DFT results

DFT (PBEsol) predicts that the band of the Si-O stretch of OH bonded to Si (mixed with the bend of OH bonded to Si; motion of the slab's own bonds; the lower in wavenumber of 2 such; one mode per cell) at the reacting site before the step O-MoOCl3* + H2S → O-MoOCl2(SH)* + HCl (earlier: MoOCl4 binds at O-H and loses Cl as HCl) on hydroxylated α-cristobalite SiO2(101) (single silanols, 4.9 OH/nm²) (1.6 nm² per periodic cell) (remark: such values missed their lab check in r2SCAN+rVV10; less sure, as it couples to atoms that were held) has a harmonic vibrational frequency of 843 1/cm.

r2SCAN+rVV10 predicts that the band of the umbrella of CH3 bonded to N (mixed with the antisymmetric deformation of CH3 bonded to N; 3 modes per cell) at the reacting site before the step NMe2* + H* → HNMe2 (earlier: HNMe2 dissociates at a bond to H) on adsorbate-free Ir(111) (1.0 nm² per periodic cell) (remark: such values missed their lab check in r2SCAN+rVV10) has an intensity-weighted mean harmonic frequency of 1436 1/cm and a harmonic wavenumber after deuteration (H → D) of 1100 1/cm.

DFT (r2SCAN) predicts that Sc replacing Ga paired with Si replacing Ga in GaN (charge +1, C1 symmetry, local vibrational mode: the 3rd highest of 7, mainly a stretch of N-Si) (remark: may lie within the host's longitudinal optical band) has a harmonic frequency of 772 1/cm, a harmonic vibrational frequency with silicon-30 substituted for the defect's silicon-28 atom of 769 1/cm and a harmonic frequency ω with nitrogen-15 substituted for one nitrogen-14 atom at a distance of 1.78 Å from the defect's silicon of 758 1/cm.

r2SCAN+rVV10 gives the band of the rock of CH3 bonded to Si (mixed with the antisymmetric Si-C stretch of CH3 bonded to Si; the lower in wavenumber of 2 such; 2 modes per cell) at the reacting site after the step O-H* + SiMe3(NMe2) → O-SiMe3* + HNMe2 on hydroxyl-terminated monoclinic HfO2(-111) with 2.3 terminal and 2.3 bridged OH per nm² (1.3 nm² per periodic cell) (remark: such values missed their lab check in r2SCAN+rVV10; the product may have lower forms) an intensity-weighted mean harmonic frequency of 748 1/cm and a harmonic wavenumber after deuteration (H → D) of 614 1/cm.